Zr2TaTiSe8, sheet by WC (remark: doubtful) -> electronic density of states near the Fermi level (within about 0.2 eV) 0.348 states/eV per atom
monoclinic Zr₂LaNaO₆ (#8) by GGA-PBE -> volume per atom 14 Å³/atom